Calculated properties

| crystal | space group | method | result |
|---|---|---|---|
| Tl3ScF6 | Cc | DFT-r2SCAN | high-frequency dielectric constant ε∞ (r2SCAN) 3.28 |
| AgFeSe2 | Pna21 | r2SCAN+rVV10 | density ρ 5.64 g cm⁻³; cohesive energy 3.65 eV atom⁻¹ |
| TlYAgTe₄ | P4/nmm, No. 129 | r2SCAN+rVV10 | net magnetic moment μ 0.00 μB per atom |
| LaThBi | I4/mmm | r2SCAN+rVV10 | net magnetic moment μ 0.00 μB per atom |